{"compound": "wurtzite BAs", "space_group": "P63mc", "method": "HSE06", "remark": "with a line 66% as strong at 686 cm⁻¹", "frequency of the most intense Raman mode above 50 cm⁻¹ calculated with HSE06 [1/cm]": 710}
{"compound": "In1 S3 Sb1", "space_group": "P21/m", "method": "HSE06+D3", "remark": "with a line 98% as strong at 69 cm⁻¹", "frequency of the most intense Raman mode above 50 cm⁻¹ calculated with HSE06 [1/cm]": 279}
{"compound": "CaLaH5", "space_group": "P4/mmm", "method": "HSE06", "remark": "with a line 70% as strong at 820 cm⁻¹", "frequency of the most intense Raman mode above 50 cm⁻¹ calculated with HSE06 [1/cm]": 1165}
{"compound": "Cd1 I1", "space_group": "P63/mmc", "method": "HSE06+D3", "frequency of the most intense Raman mode above 50 cm⁻¹ calculated with HSE06 [1/cm]": 91, "absolute Raman efficiency of the dominant line above 50 cm⁻¹ at the HSE06 level [10⁻⁹ per cm and steradian]": 3694.8, "HSE06 differential Raman cross section per unit volume summed over all non-LO lines above 50 cm⁻¹ [10⁻⁹ per cm and steradian]": 4173.1, "fraction of the total integrated Raman intensity in the strongest peak (HSE06) [%]": 89, "HSE06 maximum zone-center phonon frequency without the non-analytical term correction [1/cm]": 203}